Within r2SCAN with spin–orbit coupling, Ge3 Rh5 [Pbam] (r2SCAN structure, axes c < a < b) is found to have a ballistic conductance per area (across the (111) plane) of 0.373 ×10¹⁵ S/m².
Within HSE, C11b Zr2Pd (r2SCAN structure) is found to have a ballistic conductance per area (across the (001) plane) of 0.533 ×10¹⁵ S/m², a ballistic conductance per area (across the (100) plane) of 0.621 ×10¹⁵ S/m², a ballistic conductance per area (across the (110) plane) of 0.605 ×10¹⁵ S/m², a ballistic conductance per area (across the (101) plane) of 0.613 ×10¹⁵ S/m² and a ballistic conductance per area (across the (111) plane) of 0.603 ×10¹⁵ S/m².
Within r²SCAN, La3AlC [Pm-3m] (r2SCAN structure) is found to have a ballistic conductance per area (across the (001) plane) of 0.236 ×10¹⁵ S/m², a ballistic conductance per area (across the (110) plane) of 0.233 ×10¹⁵ S/m² and a ballistic conductance per area (across the (111) plane) of 0.237 ×10¹⁵ S/m².
Within GGA-PBEsol, Ca1 Pd1 Sn1 [Pnma] (r2SCAN structure, axes b < a < c) is found to have a ballistic conductance per area (across the (001) plane) of 0.401 ×10¹⁵ S/m², a ballistic conductance per area (across the (100) plane) of 0.297 ×10¹⁵ S/m², a ballistic conductance per area (across the (010) plane) of 0.406 ×10¹⁵ S/m², a ballistic conductance per area (across the (110) plane) of 0.378 ×10¹⁵ S/m², a ballistic conductance per area (across the (101) plane) of 0.377 ×10¹⁵ S/m² and a ballistic conductance per area (across the (011) plane) of 0.424 ×10¹⁵ S/m².
Within GGA-PBEsol, La3Nb2N6 [I4/mmm] (r2SCAN structure) is found to have a ballistic conductance per area (across the (001) plane) of 0.0514 ×10¹⁵ S/m², a ballistic conductance per area (across the (100) plane) of 0.257 ×10¹⁵ S/m², a ballistic conductance per area (across the (110) plane) of 0.275 ×10¹⁵ S/m², a ballistic conductance per area (across the (101) plane) of 0.253 ×10¹⁵ S/m² and a ballistic conductance per area (across the (111) plane) of 0.272 ×10¹⁵ S/m².
Within HSE, B1 Li1 [P6_3/mmc] (remark: not checked against measurements; the lattice has imaginary phonons at 295 K in one or more functionals) is found to have a ballistic conductance per area (across the (0001) plane) of 0.726 ×10¹⁵ S/m², a ballistic conductance per area (across the (10-10) plane) of 0.201 ×10¹⁵ S/m², a ballistic conductance per area (across the (11-20) plane) of 0.205 ×10¹⁵ S/m², a ballistic conductance per area (across the (10-11) plane) of 0.549 ×10¹⁵ S/m² and a ballistic conductance per area (mean over all planes) of 0.411 ×10¹⁵ S/m².
Al1 Au1 La1 [Pnma] (r2SCAN structure, axes b < c < a) was studied in r2SCAN with spin–orbit coupling, where its ballistic conductance per area (across the (111) plane) equals 0.366 ×10¹⁵ S/m².
As7 K2 Ni12 [P-6] (r2SCAN structure) was studied in LAK, where its ballistic conductance per area (across the (0001) plane) equals 0.566 ×10¹⁵ S/m², its ballistic conductance per area (across the (10-10) plane) equals 0.238 ×10¹⁵ S/m², its ballistic conductance per area (across the (11-20) plane) equals 0.237 ×10¹⁵ S/m² and its ballistic conductance per area (across the (10-11) plane) equals 0.522 ×10¹⁵ S/m².
Within GGA-PBEsol, La2RhIn8 [P4/mmm] (r2SCAN structure) is found to have a ballistic conductance per area (across the (001) plane) of 0.280 ×10¹⁵ S/m², a ballistic conductance per area (across the (100) plane) of 0.464 ×10¹⁵ S/m², a ballistic conductance per area (across the (110) plane) of 0.486 ×10¹⁵ S/m², a ballistic conductance per area (across the (101) plane) of 0.453 ×10¹⁵ S/m² and a ballistic conductance per area (across the (111) plane) of 0.474 ×10¹⁵ S/m².
Ti2CdC MAX phase (r2SCAN structure) was studied in r2SCAN with spin–orbit coupling, where its ballistic conductance per area (across the (0001) plane) equals 0.194 ×10¹⁵ S/m², its ballistic conductance per area (across the (10-10) plane) equals 0.643 ×10¹⁵ S/m², its ballistic conductance per area (across the (11-20) plane) equals 0.623 ×10¹⁵ S/m² and its ballistic conductance per area (across the (10-11) plane) equals 0.633 ×10¹⁵ S/m².
Ba1 Mg4 Si3 [P4/mmm] (r2SCAN structure) was studied in HSE (remark: its Fermi surface is small, so slight doping could change this greatly), where its ballistic conductance per area (across the (001) plane) equals 0.0345 ×10¹⁵ S/m², its ballistic conductance per area (across the (100) plane) equals 0.0498 ×10¹⁵ S/m², its ballistic conductance per area (across the (110) plane) equals 0.0529 ×10¹⁵ S/m², its ballistic conductance per area (across the (101) plane) equals 0.0495 ×10¹⁵ S/m² and its ballistic conductance per area (across the (111) plane) equals 0.0514 ×10¹⁵ S/m².
Within GGA-PBEsol, B1 W2 [I4/mcm] (r2SCAN structure) (remark: the lattice has imaginary phonons at 295 K in one or more functionals) is found to have a ballistic conductance per area (across the (001) plane) of 1.03 ×10¹⁵ S/m², a ballistic conductance per area (across the (100) plane) of 0.877 ×10¹⁵ S/m², a ballistic conductance per area (across the (110) plane) of 0.904 ×10¹⁵ S/m², a ballistic conductance per area (across the (101) plane) of 0.975 ×10¹⁵ S/m² and a ballistic conductance per area (across the (111) plane) of 0.959 ×10¹⁵ S/m².
Within r²SCAN, Au1 La1 [Cmcm] (r2SCAN structure, axes a < c < b) is found to have a ballistic conductance per area (across the (001) plane) of 0.434 ×10¹⁵ S/m², a ballistic conductance per area (across the (100) plane) of 0.461 ×10¹⁵ S/m², a ballistic conductance per area (across the (010) plane) of 0.437 ×10¹⁵ S/m², a ballistic conductance per area (across the (110) plane) of 0.473 ×10¹⁵ S/m², a ballistic conductance per area (across the (101) plane) of 0.488 ×10¹⁵ S/m² and a ballistic conductance per area (across the (011) plane) of 0.432 ×10¹⁵ S/m².
Within r²SCAN, La3Sn5 [Cmcm] (r2SCAN structure, axes b < a < c) is found to have a ballistic conductance per area (across the (111) plane) of 0.273 ×10¹⁵ S/m².
Cu1 Hf2 Sb3 [P-4m2] (r2SCAN structure) was studied in HSE, where its ballistic conductance per area (across the (001) plane) equals 0.182 ×10¹⁵ S/m², its ballistic conductance per area (across the (100) plane) equals 0.434 ×10¹⁵ S/m², its ballistic conductance per area (across the (110) plane) equals 0.400 ×10¹⁵ S/m², its ballistic conductance per area (across the (101) plane) equals 0.402 ×10¹⁵ S/m² and its ballistic conductance per area (across the (111) plane) equals 0.386 ×10¹⁵ S/m².
TiCuSi [Pnma] (r2SCAN structure, axes b < a < c) was studied in HSE, where its ballistic conductance per area (across the (111) plane) equals 0.377 ×10¹⁵ S/m².